Simulation summary

substitutional germanium (Ge_In) with additional hydrogen near the a-HfO2/a-In3GaZn2O8 heterointerface, in the amorphous In3GaZn2O8, 3.3 Å away from interface 1 | TASK (remark: one site in one model; one charge is only metastable; the glass itself may hold the carrier; its depth differs with its charge; the same calculation in HSE06 missed its lab check) | transition level above valence band of amorphous In3GaZn2O8 (+2/+1): 2.33 eV
a-Al2O3/a-In3GaZn2O8 interface with a nearby oxygen vacancy, in the amorphous In3GaZn2O8, 1.3 Å away from interface 1 | DFT (r2SCAN) (remark: one site in one model; one charge is only metastable; the glass itself may hold the carrier; a nearby site is lower; a lower state of another sort isn't counted; a lower structure may be missing; the same calculation in HSE06 missed its lab check) | transition level above valence band of amorphous In3GaZn2O8 (+2/0): 1.81 eV